| compound | case | theory | remark | s-like net spin within the atom's PAW radius [electrons] |
|---|---|---|---|---|
| amorphous InGaZnO4 quenched at 3 K/ps | H atom (neighbours Zn at 1.81 Å (which has 4 O), Zn at 1.88 Å (4 O); nearest O at 2.45 and 2.47 Å) with the most spin in its sphere at interstitial H (charge 0; as H on metal; nearest metals Zn at 1.8 Å, Zn at 1.9 Å, In at 2.5 Å, Ga at 2.8 Å and Zn at 3.4 Å) | r2SCAN | a learned potential made the glass; the structure isn't a minimum in HSE06; this form is never the stable one in HSE06 | 0.214 |